First-principles data

Crystal & Space group & System & Method & Mean electron effective mass [electron masses] \\
\hline
ordered In$_{0.75}$Sc$_{0.25}$N & Pc & - & r2SCAN & 0.18 \\
PbCdSSe & R3m & -1.5% biaxial strain in the (0001) plane & LAK & 0.35 \\